hybrid DFT (HSE06) predicts that an O vacancy near the interface of amorphous SiO2 on amorphous InGaZnO4 (model 2) (1.3 Å into the amorphous InGaZnO4 from interface 2) (remark: one site in one model; shallow levels aren't counted; a lower structure may be missing) has a stable charge across the gap of amorphous InGaZnO4 of 2 e.